| Crystal | Symmetry | System | Functional | Remark | Result |
|---|---|---|---|---|---|
| monoclinic hafnium dioxide | - | Nb$_{Hf}$–Ca$_{Hf}$ center, charge 0, spin 1/2, about C1 symmetry, nucleus: Hf with 7 O at 2.04 to 2.20 Å, 2.09 Å from the atom with the most spin | PBEsol on HSE06 geometries | this charge is never the stable one | net spin on the atom (in its Voronoi cell) -0.014 electrons |
| α-quartz silicon dioxide | - | H$_{i}$–C$_{Si}$ center, overall spin moment 0 μB when the defect charge is +1, 1 μB when it is 0, metastable arrangement when it is 0 | r²SCAN | one charge is never the lowest (negative U); this method missed its lab check | transition level above valence band (+1/0) 4.23 eV; transition level below conduction band (+1/0) 2.37 eV |
| diamond-cubic germanium | - | F$_{i}$–Si$_{Ge}$ center, in the +1 charge state, C1 point group, lattice fixed at experiment | HSE | - | bond length Si-F (at the defect, 64-site cell, one k-point) 1.684 Å |
| interstitial hydrogen in amorphous indium tungsten oxide (In:W = 5:1) | - | averaged over 7 sites surrounded by 2 In | HSE | a learned potential made the glass; not checked against measurements; in r2SCAN it would probably ionise first at some sites | lowest single-hop barrier (charge -1, H moves among the metals) 0.64 eV |
| wurtzite aluminium nitride | - | H$_{i}$–Zn$_{Al}$ center, overall spin moment 0 μB when the defect charge is 0, 1 μB when it is -1, metastable arrangement when it is 0 | HISS | one charge is never the lowest (negative U); from an extrapolated curve; such values missed their lab check | relaxation energy (charge -1, from the geometry of charge 0) 5.48 eV |
| gaseous SnCl2 | - | name: tin dichloride | G0W0@ωB97X-D3(BJ)//ωB97X-D3(BJ) | not checked against measurements | binding energy of occupied level 8 (counted from the highest, with levels of like energy grouped) 24.8 eV |
| bare rutile GeO2(110) | - | etch step CF3I(g) → CF3 (on 1 O) + I (on 1 Ge) (CF3I breaking its C-I bond), 1.07 nm² cell | transition-state theory on rev-vdW-DF2//r2SCAN+rVV10 | not checked against measurements; sensitive to the slab's thickness | log10 of the rate of crossing the barrier in s⁻¹ (from the gas at 1 Torr, per free site, 25 °C) -16.8; log10 of the rate of crossing the barrier in s⁻¹ (from the gas at 1 Torr, per free site, 250 °C) -9.0; log10 of the rate of crossing the barrier in s⁻¹ (from the gas at 1 Torr, per free site, 600 °C) -4.7; log10 of the rate constant of crossing the barrier in s⁻¹ (from the adsorbed state, 25 °C) -15.8; log10 of the rate constant of crossing the barrier in s⁻¹ (from the adsorbed state, 250 °C) -3.6; log10 of the rate constant of crossing the barrier in s⁻¹ (from the adsorbed state, 600 °C) 2.9 |
| interstitial O near the HfO$_{2}$/GaN(0001) interface | - | 3.3 Å into the GaN from interface 1, the Ga face, (0001), of GaN against HfO2, bonded to 4 Ga at charge +2, bonded to 2 Ga + 1 N at charge 0 | HSE | one site in one model; the defect moves or rebonds away from this site; this method missed its lab check | isotropic N-14 hyperfine coupling of the atom with the most spin (charge state +1) 29.4 MHz |
| wurtzite ZnO | P63mc | Li on Zn's site next to a vacancy of O, charge 0, spin 1/2, about Cs symmetry, nucleus: O with 4 Zn at 1.94 to 1.99 Å, 1.94 Å from the atom with the most spin, mean of 2 alike, the higher in isotropic coupling's size of 2 such | DD-PBE0 on HSE06 geometries | this charge is never the stable one | isotropic ¹⁷O hyperfine coupling a -26.0 MHz; axial ¹⁷O hyperfine coupling b (A∥ = a + 2b) -5.20 MHz; quadrupole coupling eQVzz/h of ¹⁷O -0.73 MHz; net spin on the atom (in its Voronoi cell) 0.035 electrons |
| Si(111):Cl (1 Cl on each outermost Si) | - | one impact of a neutral 50 eV Ar atom, normal incidence, aim point 0.1 Å from the highest-lying Si, line–atom distances 0.10 Å (Cl, 2.1 Å above top) and 0.10 Å (Si, at top), 0 K slab, depth = distance below the highest host atom, negative when above | r2SCAN molecular dynamics | one trajectory, not a mean | gain in potential energy (at 47.3 fs) 8.53 eV; gain in potential energy (at 72.2 fs) 25.07 eV; gain in potential energy (at 98.8 fs) 19.44 eV; gain in potential energy (at 123.9 fs) 22.42 eV; gain in potential energy (at 150.9 fs) 16.65 eV; gain in potential energy (at 177.9 fs) 14.22 eV |
| gas-phase dissociative electron attachment e⁻ + Ti(vinyl)(NMe2)3 → Ti(NMe2)3 + C2H3⁻ | - | - | PBE0-D3(BJ)//ωB97X-D3(BJ) | not checked against measurements | thermochemical threshold energy at 0 K 2.54 eV |
| reaction Ru(C2H5)Cp(CO)2* + O* → Ru(C2H5)(CO)2* + cyclo[CH(O)CHCHCHCH]* on Ru(0001) precovered with 7.5 O per nm² | - | simulation cell of 1.59 nm² in the surface plane | harmonic transition-state theory on optB88-vdW//rev-vdW-DF2 | the same calculation in rev-vdW-DF2 missed its lab check on clean surfaces' barriers; an adsorbed state may be short-lived; the barrier may be far too high, as the path may not begin at the reactant's lowest pose; the barrier may be too low, as DFT didn't follow the whole path; DFT didn't follow the whole path; may be too fast, as any rise to the separated fragments isn't counted | log10 of the forward rate constant in s⁻¹ (200 °C, per site at unit coverages) -15.9; log10 of the forward rate constant in s⁻¹ (300 °C, per site at unit coverages) -10.6; log10 of the forward rate constant in s⁻¹ (400 °C, per site at unit coverages) -6.9 |